DFT results

Q: What does PET-OMat-S (machine-learned potential) give for intermetallic MnFe$_2$Ni$_3$ in P2/m (remark: without LO-TO splitting)?
A: The highest phonon wavenumber at q = 0 (without LO–TO splitting) is 277 1/cm.